Calculated properties

| compound | symmetry | case | theory | remark | formation energy with Fermi level at valence band top (charge +4) [eV] | formation energy with Fermi level at valence band top (charge +3) [eV] | formation energy with Fermi level at valence band top (charge +2) [eV] | formation energy with Fermi level at valence band top (charge -3) [eV] | formation energy with Fermi level at valence band top (charge -4) [eV] | formation energy with Fermi level in mid gap [eV] |
|---|---|---|---|---|---|---|---|---|---|---|
| wurtzite BeO | P63mc | interstitial Cr, in the growth that favours it most, with chemical potentials relative to the elements of 0 eV for Cr | r²SCAN with HSE06 band edges | a lower state may be missing; an unsure finite-size correction; not checked against measurements | -4.33 | -4.08 | -0.03 | 36.31 | 45.56 | 9.54 |